Zr₆VGa₂, (101̄0)-oriented film, around 13 Å in thickness, indices relative to the ordered structure's axes; DFT-LDA; calculated band gap 0.0 eV
2H-MoSe₂, Hf incorporated on the Mo sublattice, 1 out of 8; r2SCAN+D3(BJ); lattice constant a 3.348 Å; lattice constant c 12.88 Å; mean distance from the doped site to its 6 nearest neighbours 2.602 Å; change in volume per atom 1.833 %